Calculated properties

Task: estimate the r²SCAN result for tetragonal vanadium dihydride (VH2) [I4/mmm, No. 139].
Answer: heat of formation -0.3 eV/atom

Q: What does r²SCAN+U give for Mn2VSbO6 [Pnma]?
A: The largest atom-resolved magnetic moment is 4.05 μB, the saturation magnetization is 0.00 T and the energy change from FM to the most stable non-FM ordering is -13 meV per magnetic atom.

Task: estimate the HSE06 result for orthorhombic Zn2SnSiN4 [Pmn21, No. 31].
Answer: net magnetization 0.0 μB/atom

Q: What does r²SCAN give for rhombohedral AlSi6P [R3m, No. 160]?
A: The heat of formation is 0.0 eV/atom.